Computed values

With HSE06-D3//r2SCAN+rVV10, we obtain for (3-aminopropyl)triethoxysilane adsorbed on dried amorphous SiO2, with strained, exposed Si and 1.4 free OH per nm² (coverage 0.69 × 10¹⁴ cm⁻², molecular state) (remark: the same calculation in r2SCAN+rVV10 missed its lab check; one small patch, and a learned potential made the glass; the surface is metastable, as it has a lower form) an E$_{ads}$ (negative for stable adsorption) of -2.74 eV.